DFT results

Compound; Space group; Functional; Result
RbEuS2; R-3m; r2SCAN+rVV10; "reflectance (450 nm) 16 %; reflectance (550 nm) 12 %; reflectance (633 nm) 13 %; reflectance (650 nm) 13 %"
WTeBr9; P21/m; r2SCAN+U+rVV10; "nearest neighbours (W–Br) 2.42 Å; nearest neighbours (Te–Br) 2.52 Å"
La3MgIn2; P4/mmm; DFT-r2SCAN; "nearest neighbours (La–In) 3.39 Å; nearest neighbours (La–Mg) 3.46 Å"
LiCoUS3; P21/m; DFT-HSE06; calculated least direct gap 1.12 eV
YCo3B2; P6/mmm; DFT-r2SCAN; "colour CIELAB (L*) 77; colour CIELAB (a*) 0.00; colour CIELAB (b*) 5; colour CIELAB (C*) 5"
Pd4Au3In4; Immm; DFT-r2SCAN; "colour CIELAB (L*) 83; colour CIELAB (a*) 0.00; colour CIELAB (b*) 10; colour CIELAB (C*) 10"
Rb2ReI2Br4; I4/m; r2SCAN+rVV10; formation energy -1.1 eV per atom
Ti6InSi; P-6m2; DFT-r2SCAN; "plasma frequency 2.02 eV; rms Fermi velocity 2.00 ×10⁵ m/s; resistivity times mean free path 26.2 ×10⁻¹⁶ Ω m²; lowest plasma frequency 1.69 eV; highest plasma frequency 2.56 eV; resistivity times mean free path along best axis 16.3 ×10⁻¹⁶ Ω m²"
Y2Se3; Fddd; r2SCAN+rVV10; "elastic constant (C11) 72.2 GPa; elastic constant (C12) 22.2 GPa; elastic constant (C13) 34.9 GPa; elastic constant (C22) 99.9 GPa; elastic constant (C23) 17.2 GPa; elastic constant (C33) 94.6 GPa"
RbMgPuBr6; P-31c; r2SCAN+U; "quadrupole coupling size (Mg) 0.512 MHz; highest NQR line (Mg) 0.148 MHz; field gradient Vzz (Br) -10.7 ×10²¹ V/m²; field gradient's asymmetry (Br) 0.28; quadrupole coupling size (Br) 79.7 MHz; highest NQR line (Br) 40.4 MHz"
Mg4Rh2GeSi; P-6m2; DFT-r2SCAN; states at the Fermi level 0.22 per eV per atom
Li4Cu3AcF12; Im-3; r2SCAN+U; "reflectance (450 nm) 6 %; reflectance (550 nm) 6 %; reflectance (633 nm) 6 %; reflectance (650 nm) 6 %"